* Au4HPt (P-3m1): r2SCAN+D4 net magnetic moment μ 0.00 μB per atom
* MgOsSnZr (F-43m): r2SCAN meta-GGA ρ 9.87 g/cm3, energy above the convex hull of competing phases 115 meV atom⁻¹, E_coh 5.00 eV atom⁻¹
* GeNiTi half-Heusler, temperature: 300, grain: 20: r2SCAN+rVV10 lattice thermal conductivity along the most conductive direction at 300 K (BTE, r2SCAN) 26.82 W/m·K, direction-averaged phonon thermal conductivity of the isotopically pure crystal at 300 K from the Boltzmann transport equation with r2SCAN 30.93 W/m·K, four-phonon scattering fraction for heat-carrying modes at 300 K from the Boltzmann transport equation with r2SCAN 3.6 %, mean free path above which phonons carry half of the heat at 300 K (Boltzmann transport, r²SCAN) 50.6 nm, r2SCAN-BTE κl ∥ a at 300 K 26.82 W/m·K, r2SCAN lattice thermal conductivity κL in the b direction at 300 K from the phonon Boltzmann equation 26.82 W/m·K
* AlB4Ho (Cmmm): phonons alone in PBEsol, at 300 K electron λ_mfp(300 K) 24.0 nm
* Pd3S2 (R32), spin-orbit: if heavy: linear response in r2SCAN total EPC strength 0.30
* Bi4CuIr7Se11Sn (R3), (11-20) surface: r2SCAN+rVV10 (remark: may be polar) surface formation energy 1.22 J m⁻²
* AsBi4O4Te (Cmmm), (401) surface: r2SCAN meta-GGA (remark: perhaps lowered by a distortion) surface formation energy 0.31 J m⁻²
* Hf2LuMgN4 (I-4m2): r2SCAN, for the best-conducting or the mean polarisation lowest plasmon energy for the electric field along the most conductive direction or averaged over directions 1.95 eV
* NaPb2ReO6 (Pa-3): Meep, on r2SCAN with the gap of HSE06 WGP extinction ratio at λ = 193 nm 23.4 dB, WGP transmittance T at λ = 193 nm 31 %
* CTa3V3 (Fd-3m): r2SCAN meta-GGA ρ 11.79 g/cm3, energy above the convex hull of competing phases 22 meV atom⁻¹, E_coh 6.85 eV atom⁻¹, total DOS at the Fermi energy 0.85 per eV per atom
* MoIr2 (Pmmn): r2SCAN meta-GGA formation energy -0.24 eV atom⁻¹
* CLi2N2 (R-3): r2SCAN meta-GGA formation energy -0.66 eV atom⁻¹
* N3ScZr2 (P-3m1), (10-13) surface: DFT (PBEsol) work function φ 2.22 eV
* Cu2O2Zn (I4/mmm): r2SCAN meta-GGA average LO phonon energy 51 meV, high-frequency dielectric constant ε∞ used in the polaron model 3.90, static dielectric constant used in the polaron calculation 5.0
* BMoO3 (C2/c): HSE06 hybrid DFT calculated minimum direct energy gap 2.73 eV, calculated energy gap including spin-orbit interaction 2.69 eV, ρ 5.90 g/cm3, energy above the convex hull of competing phases 14 meV atom⁻¹
* O3PbPo (P4_1), temperature: 300: Boltzmann equation in PET-MAD, on a structure that the potential relaxed and DFT didn't ratio of coherences' conductivity κC to total lattice thermal conductivity at 300 K (Boltzmann equation, machine-learned force field) 37.78 %, four-phonon scattering rate normalized to the total rate for heat-carrying phonons at 300 K (BTE with MLP force constants) 13.1 %, phonon mean-free-path at a normalised accumulated thermal conductivity of 0.5 at 300 K (Peierls–Boltzmann equation, ML interatomic potential) 9.5 nm, κL along a at 300 K (MLIP, BTE) 0.88 W/m·K, BTE-calculated LTC along the b axis at 300 K using a machine-learning force field (MLFF) 0.88 W/m·K, lattice thermal conductivity along [001] at 300 K obtained by solving the BTE with MLIP force constants 0.99 W/m·K
* As6Li7Mn4 (Pmm2), double counting: fixed, bands: r2scan, kelvin: 600, wavelength: 5000: r2SCAN+DMFT at 600 K with no U on the anions and a fixed double counting, paramagnetic, from the conductivity under 0.5 eV effective plasma frequency ωp from the DMFT optical spectral weight below 0.5 eV 2.30 eV
* Re2Tm (P6_3/mmc): r2SCAN meta-GGA (remark: 4f levels left out) calculated Eg 0.00 eV
* Cs3Hf2KO6 (P6_3/mcm): r2SCAN meta-GGA calculated Eg 3.43 eV
* Fe3Ge6Mn (P-4c2), double counting: fixed, bands: r2scan, kelvin: 600: r2SCAN+DMFT at 600 K with a fixed double counting, paramagnetic, with an assumed rate for phonons ρ_DMFT(600 K) 444 μΩ cm
* CaN5OTa3 (Iba2), (100) surface: r2SCAN meta-GGA surface formation energy 1.78 J m⁻²
* Cu2Se4W (I-42m), temperature: 900, bands: hse06, carriers: electrons, doping: 19: strained cells' levels (r2SCAN, without spin-orbit coupling) conduction-band deformation potential 1.4 eV
* Be2Si2C3 (I-4m2), (102) surface: r2SCAN meta-GGA (remark: may be polar) surface formation energy 2.52 J m⁻²
* Sn2SbAs (R-3m): DFT (PBEsol) V/N 25.7 A^3/atom